cubic K4TlMn3Br12 [Im-3m]; r²SCAN+U+rVV10; Bader partial charge averaged over K sites 0.90 e; Bader partial charge averaged over Tl sites 0.87 e; Bader partial charge averaged over Mn sites 1.36 e; Bader partial charge averaged over Br sites -0.71 e
orthorhombic ErNiGe2 [Immm]; r²SCAN; N(E_F) 0.35 per eV per atom
MgPd7As2Te2 [I4/mmm]; r²SCAN; atomic volume 19 Å^3/atom
orthorhombic BaYPd2Al4 [Amm2]; r²SCAN; imaginary part of the interband dielectric function at 3 eV 11; imaginary part of the interband dielectric function at 5 eV 6.0